First-principles data

When GaN(10-10) with all top-layer Ga capped by one F and all top-layer N by one H, plus 1.0 adsorbed HF per nm² (0.99 nm^2 surface supercell) is calculated with r2SCAN+rVV10, the broken back-bond count per simulation cell is 0.